At the r2SCAN level, the La-Au-Zn compound LaAuZn in Pnma shows a width of the photon-energy range with hyperbolic dispersion of 0.00 eV and an avg. Im ε_inter for λ from 800 to 2500 nm of 53.